Calculated properties

r2SCAN meta-GGA predicts that Cl on S's site next to a vacancy of S in zinc-blende ZnS (space group F-43m) has a (3+/+) level relative to the valence band maximum of 0.64 eV.